First-principles data

compound & functional & remark & activation energy Ea (reference: reactants adsorbed separately) [eV] \\
\hline
the reaction Ru(C6H6)* + O* → Ru(cyclo[CCHCHCHCHCH])* + OH* on Ru(0001) & optB88-vdW//rev-vdW-DF2 & the same calculation in rev-vdW-DF2 missed its lab check & 1.93 \\
MoO2Cl2* + SiH3* → MoO2Cl* + SiH3Cl* on Mo(321) & r2SCAN+rVV10//rev-vdW-DF2 & the same calculation in rev-vdW-DF2 missed its lab check; only an estimate, as no saddle converged; further bonds break past the saddle & 1.88 \\